DFT results

crystal; symmetry; theory; remark; result
Zn6Te5Se; I222; Stillinger-Weber (force field); doubtful: it relaxed to a cell whose proportions differ from the given one's by over 8%; "Hill shear modulus 20.97 GPa; VRH Young's modulus 58.11 GPa; highest phonon frequency at q = 0 for the cell used in the calculation 261.2 cm⁻¹; mixing enthalpy with respect to P6422 ZnTe and P6422 ZnSe -19.14 meV atom⁻¹; Poisson's ratio (Hill) 0.385; isotropic aggregate VP 4.379 km s⁻¹"
SnIn6Au2; P-3m1, No. 164; SevenNet-0 (machine-learned potential); -; "Hill shear modulus 5.10 GPa; VRH Young's modulus 14.67 GPa; elastic constant C11 46.53 GPa; elastic constant C12 34.32 GPa; elastic constant C13 37.05 GPa; elastic constant C33 46.18 GPa"